Computed values

* Rh5Zn, (101) thin film, about 10 Å thick ({331} on the underlying cubic axes): HSE12s D(E) averaged from about 0.2 eV below to about 0.2 eV above E_F 0.770 states/eV per atom
* Co3AuSn2 (P-3m1), (10-10) surface, 14.9 Å film: HSE06 D(E) averaged from about 0.2 eV below to about 0.2 eV above E_F 0.228 states/eV per atom, spin polarization near E_F -4.13 %, maximum local spin moment 2.009 μB
* CaGe2Pt4 (P42/mnm, tetragonal), (001) face, 9.8 Å film: r²SCAN (remark: doubtful) D(E) averaged from about 0.2 eV below to about 0.2 eV above E_F 0.398 states/eV per atom
* C3Hf2NTi2 (R-3m, rhombohedral), (11-20) face, 4.7 Å film: r²SCAN D(E) averaged from about 0.2 eV below to about 0.2 eV above E_F 0.352 states/eV per atom
* Ni5PPt6 (Immm, orthorhombic), (001) face, 5.7 Å film: PBEsol D(E) averaged from about 0.2 eV below to about 0.2 eV above E_F 1.431 states/eV per atom, spin polarization near E_F -54.62 %, maximum local spin moment 0.787 μB
* CoIr2Zn (P4mm, tetragonal), (110) face, 3.8 Å film: BEEF-vdW D(E) averaged from about 0.2 eV below to about 0.2 eV above E_F 1.296 states/eV per atom, spin polarization near E_F -12.96 %, maximum local spin moment 1.666 μB
* CaLa2Ni2 (Cmmm, orthorhombic), (100) face, 4.1 Å film: HSE06 D(E) averaged from about 0.2 eV below to about 0.2 eV above E_F 0.618 states/eV per atom
* BiLu2O2, (101) thin film, about 7 Å thick (on the ordered crystal's own axes), with Sc for the outermost Lu: HSE12+SOC D(E) averaged from about 0.2 eV below to about 0.2 eV above E_F 0.201 states/eV per atom
* AgF2, (010) film, about 11 Å thick, with I for the outermost F: optB88-vdW D(E) averaged from about 0.2 eV below to about 0.2 eV above E_F 0.629 states/eV per atom
* AuNi2Sn4 (R-3m, rhombohedral), (11-20) face, 10.5 Å film: r²SCAN D(E) averaged from about 0.2 eV below to about 0.2 eV above E_F 0.474 states/eV per atom
* Fe4Mn3 (C2/m, monoclinic), (110) face, 7.6 Å film: HSE06 (remark: doubtful: the result may owe much to the strain of another method's geometry) D(E) averaged from about 0.2 eV below to about 0.2 eV above E_F 0.357 states/eV per atom, spin polarization near E_F -37.55 %
* Nb2Si2W (P4/mbm, tetragonal), (100) face, 9.8 Å film: HISS+SOC D(E) averaged from about 0.2 eV below to about 0.2 eV above E_F 0.395 states/eV per atom